Calculated properties

Task: estimate the DD-PBE0 result for O interstitial in amorphous In-Ga-Zn-O (In:Ga:Zn = 1:3:6) (at a site where it rests at charge 0 as a peroxide ion, with O bonded to Zn at 1.92 Å, Zn at 1.95 Å, Zn at 2.24 Å, and O bonded to Zn at 1.98 Å, Zn at 2.10 Å, Fermi level at the conduction band minimum, against ½O2) (remark: a learned potential made the glass; not checked against measurements, and a related check on crystals missed; one site in one model).
Answer: formation energy (charge 0) 1.18 eV